{"compound": "Al5Cd2LiTe10", "space_group": "I-4, tetragonal", "method": "the study of doping limits (r2SCAN+rVV10, against HSE06's band edges)", "p-type doping limit relative to the valence band maximum [eV]": 0.88, "E_CBM − E_pin for n-type doping [eV]": 1.12, "lower of the two doping limits, each measured into the gap from its band edge [eV]": 0.88}
{"compound": "La2O2Te2Zn", "space_group": "P-4m2, tetragonal", "method": "the study of doping limits (r2SCAN, against HSE06's band edges)", "p-type doping limit relative to the valence band maximum [eV]": 0.04, "E_CBM − E_pin for n-type doping [eV]": 0.80, "lower of the two doping limits, each measured into the gap from its band edge [eV]": 0.04}
{"compound": "ordered InSb0.25As0.75", "space_group": "Pmn21, orthorhombic", "method": "the study of doping limits (r2SCAN+rVV10, against HSE06's band edges)", "p-type doping limit relative to the valence band maximum [eV]": -0.70, "E_CBM − E_pin for n-type doping [eV]": -1.04}
{"compound": "NaGeS2", "space_group": "P-1", "method": "the study of doping limits (r2SCAN, against HSE06's band edges)", "p-type doping limit relative to the valence band maximum [eV]": 0.86}